First-principles data

With HSE06 hybrid DFT, we obtain for the (11-20) ordered Mg1.5Zn1.5La surface in R3m (10.0 Å film) a density of electronic states g(E) within roughly 0.2 eV on either side of the Fermi level of 0.427 states/eV per atom.
With r2SCAN meta-GGA, we obtain for the (11-20) NbMoN surface in P3m1 (4.6 Å film) a density of electronic states g(E) within roughly 0.2 eV on either side of the Fermi level of 1.016 states/eV per atom.
Calculations on an ultrathin sheet of NbW2Mo2S10 in Cm (1 layer) with HSEsol yield a density of electronic states g(E) within roughly 0.2 eV on either side of the Fermi level of 0.159 states/eV per atom.
With r2SCAN+SOC, we obtain for the (100) CaAg3In surface in I4mm (8.2 Å film) (remark: doubtful) a density of electronic states g(E) within roughly 0.2 eV on either side of the Fermi level of 0.498 states/eV per atom.
With WC, we obtain for the (11-20) Ta4SnC2P surface in P-6m2 (4.9 Å film) a density of electronic states g(E) within roughly 0.2 eV on either side of the Fermi level of 0.551 states/eV per atom.
With DFT (PBEsol), we obtain for the (10-10) surface of TiMoSi in P-62m (5.9 Å film) a density of electronic states g(E) within roughly 0.2 eV on either side of the Fermi level of 0.994 states/eV per atom.
With HSE12, we obtain for a thin film exposing the (11-20) face of BaMgAu2 (about 14 Å thick (on the ordered crystal's own axes)) a density of electronic states g(E) within roughly 0.2 eV on either side of the Fermi level of 0.421 states/eV per atom.
Calculations on the (100) CeTiGe surface in P4/nmm (10.0 Å film) with DFT-LDA yield a density of electronic states g(E) within roughly 0.2 eV on either side of the Fermi level of 2.914 states/eV per atom, an electron spin polarization in an energy window around E_F of 45.05 % and a largest single-site spin moment (m_max) of 0.803 μ_B.
Calculations on the (010) Hf2Ta3Si4 surface in P21/c (10.2 Å film) with HISS (remark: doubtful: the average over energy may be far from the value at the Fermi level itself, and can even change the other way) yield a density of electronic states g(E) within roughly 0.2 eV on either side of the Fermi level of 0.293 states/eV per atom.
With r2SCAN meta-GGA, we obtain for the (010) surface of TiV2WN2 in Imm2 (4.2 Å film) a density of electronic states g(E) within roughly 0.2 eV on either side of the Fermi level of 0.477 states/eV per atom.
Calculations on the (11-20) AgInSn surface in R3m (8.4 Å film) with HSE12s yield a density of electronic states g(E) within roughly 0.2 eV on either side of the Fermi level of 0.323 states/eV per atom.
Calculations on CaScBi2 in R-3m with WC yield a density of electronic states g(E) within roughly 0.2 eV on either side of the Fermi level of 0.515 states/eV per atom and a ⟨v_F⟩ of 4.439 10⁵ m/s.
With r2SCAN+D3(BJ), we obtain for a sheet of Ta2S in P4/nmm (2 layers) a density of electronic states g(E) within roughly 0.2 eV on either side of the Fermi level of 0.550 states/eV per atom.
Calculations on the (11-20) Mn4NiAuN2 surface in P-6m2 (5.6 Å film) with HSEsol yield a density of electronic states g(E) within roughly 0.2 eV on either side of the Fermi level of 0.250 states/eV per atom, an electron spin polarization in an energy window around E_F of -16.28 % and a largest single-site spin moment (m_max) of 3.629 μ_B.
Calculations on the (110) surface of Ta2VFe in Fm-3m (4.3 Å film) with r2SCAN meta-GGA yield a density of electronic states g(E) within roughly 0.2 eV on either side of the Fermi level of 1.015 states/eV per atom.
Calculations on Ba4Zn2In in R-3m with DFT (PBEsol) yield a density of electronic states g(E) within roughly 0.2 eV on either side of the Fermi level of 0.925 states/eV per atom.
With r2SCAN meta-GGA, we obtain for the (100) Sc3AsTe surface in P21/m (6.4 Å film) a density of electronic states g(E) within roughly 0.2 eV on either side of the Fermi level of 1.073 states/eV per atom.
Calculations on the (100) Au2CuIn surface in I4/mmm (8.3 Å film) with DFT (PBEsol) yield a density of electronic states g(E) within roughly 0.2 eV on either side of the Fermi level of 0.340 states/eV per atom.
With r2SCAN meta-GGA, we obtain for the (101) surface of RhAuIn4 in P4/mmm (7.4 Å film) (remark: doubtful) a density of electronic states g(E) within roughly 0.2 eV on either side of the Fermi level of 0.488 states/eV per atom.
Calculations on MoP2 in Cmc21 with DFT (PBEsol) yield a density of electronic states g(E) within roughly 0.2 eV on either side of the Fermi level of 0.165 states/eV per atom.
With r2SCAN meta-GGA, we obtain for the (11-20) ordered In0.75Ga0.25Te surface in R-3m (8.6 Å film) a density of electronic states g(E) within roughly 0.2 eV on either side of the Fermi level of 0.307 states/eV per atom.
With DFT-LDA, we obtain for the (110) ordered MgIn0.75Ga0.25 surface in P4/mmm (11.3 Å film) (remark: doubtful) a density of electronic states g(E) within roughly 0.2 eV on either side of the Fermi level of 0.498 states/eV per atom.
With optB86b-vdW, we obtain for a thin film exposing the (110) face of MgYPt2 (about 7 Å thick, with In for the outermost Mg) a density of electronic states g(E) within roughly 0.2 eV on either side of the Fermi level of 0.360 states/eV per atom.
Calculations on the (10-10) Mn6Ge2P surface in P-62m (21.9 Å film) with r2SCAN+rVV10 yield a density of electronic states g(E) within roughly 0.2 eV on either side of the Fermi level of 0.312 states/eV per atom, an electron spin polarization in an energy window around E_F of -23.53 % and a largest single-site spin moment (m_max) of 3.747 μ_B.
With HSE06 hybrid DFT, we obtain for the (10-10) surface of Pd2Au3CuSn6 in P-3m1 (7.2 Å film) a density of electronic states g(E) within roughly 0.2 eV on either side of the Fermi level of 0.392 states/eV per atom.
Calculations on the (110) CaY8 surface in I4/mmm (15.0 Å film) with DFT (PBEsol) yield a density of electronic states g(E) within roughly 0.2 eV on either side of the Fermi level of 1.993 states/eV per atom.
With r2SCAN meta-GGA, we obtain for the (010) PdAu4Al surface in Amm2 (6.0 Å film) (remark: doubtful) a density of electronic states g(E) within roughly 0.2 eV on either side of the Fermi level of 0.256 states/eV per atom.
Calculations on a thin film exposing the (10-11) face of MgZr2 (about 14 Å thick, with Ca for the outermost Mg) with DFT (PBEsol) yield a density of electronic states g(E) within roughly 0.2 eV on either side of the Fermi level of 1.104 states/eV per atom.
Experiment gives FePd3 (Cu3Au (L1_2) type, ordered, Pm-3m) an ordered moment of 3 μB (for Fe, extrapolated to 0 K, neutron diffraction and magnetization). With WC, we obtain for FePd3 in I4/mmm a density of electronic states g(E) within roughly 0.2 eV on either side of the Fermi level of 0.742 states/eV per atom, a ⟨v_F⟩ of 3.067 10⁵ m/s, an electron spin polarization in an energy window around E_F of -42.11 % and a largest single-site spin moment (m_max) of 3.263 μ_B.
Calculations on the (10-10) Cr2Al surface in P-3m1 (10.5 Å film) with r2SCAN meta-GGA (remark: doubtful) yield a density of electronic states g(E) within roughly 0.2 eV on either side of the Fermi level of 0.618 states/eV per atom, an electron spin polarization in an energy window around E_F of -8.05 % and a largest single-site spin moment (m_max) of 3.215 μ_B.
Calculations on the (010) surface of FeN2 in Pnnm (11.4 Å film) with DFT-LDA yield a density of electronic states g(E) within roughly 0.2 eV on either side of the Fermi level of 0.682 states/eV per atom.
Calculations on the (110) Mg3HfPd4 surface in P4/mmm (11.5 Å film) with WC yield a density of electronic states g(E) within roughly 0.2 eV on either side of the Fermi level of 0.462 states/eV per atom.